Calculated properties

According to HSE06 ΔSCF on r2SCAN+rVV10 geometries, an O atom (bonded to C; O-C 1.15 Å) of intact adsorbed Cr(CO)6 on hydroxylated monoclinic HfO₂ (-111) facet with 2.3 terminal OH and 2.3 μ-OH groups per nm² (surface concentration Γ = 0.76 nm⁻²) (remark: its lab check passed, but had no case like this; a bond of the surface opens) has a core-level O 1s binding energy (from the vacuum level of the adsorbate-free surface, calibrated to one measured line) of 538.07 eV and a core-level O 1s binding-energy shift (relative to the substrate's own line) of 2.87 eV.